Computed values

According to HSE06 hybrid DFT, the (11-20) surface of CsLaTe2 in R-3m (9.4 Å film) has a calculated band gap of 2.40 eV. At the r2SCAN+D3(BJ)-ATM level, the point defect Au_{K}^0 in K2AuSb in Cmcm (32-site supercell, all Δμ = 0 relative to the elemental phases) (remark: doubtful: it includes the strain energy of another functional's geometry) shows a formation energy of 1.12 eV. At the GGA-PBEsol level, a (110)-oriented surface of delta-TaNO (t_film = 9.7 Å) shows a surface energy of 1.82 J/m2. According to BLYP, Pd8AuIn2 in Immm (remark: doubtful: it includes the strain energy of another functional's geometry) has a formation energy of -0.18 eV/atom. At the PBEsol+DMFT level, Mn6WFe in Amm2 shows a largest lasting moment of a d shell in the paramagnet of 1.595 μB and a largest instantaneous moment of a d shell of 2.484 μB. According to r2SCAN meta-GGA, the point defect V_{Ni}^0 (site 2 of 4) in Ir3PtNi4Si8 in Pm (32-atom simulation cell) has a density of states within about 0.4 eV of the Fermi level of 0.248 states/eV per atom. At the GGA-PBEsol level, a film with its surfaces parallel to the (10-10) planes of Rb2O (~14 Å thick, outermost Rb replaced by Cs) shows an electron affinity of 1.62 eV. At the HSE06 hybrid DFT level, a (10-11)-oriented surface of Ca5Pb3 in P63/mcm (t_film = 13.0 Å) (remark: doubtful: it includes the strain energy of another functional's geometry) shows a surface energy of 0.58 J/m2. According to BEEF-vdW, RbLiZnO2 in C2/m has a calculated smallest direct gap of 2.444 eV. According to HSE06 hybrid DFT, CdPbP2 in I-42d has a volume of 26.8 Å³/atom. At the r2SCAN meta-GGA level, a (100)-oriented surface of SrAs in Immm (t_film = 6.9 Å) shows an electron affinity of 2.89 eV. According to HISS, a (100)-oriented surface of MnFeAl2 in I-4m2 (t_film = 5.4 Å) (remark: doubtful) has a work function of 4.32 eV.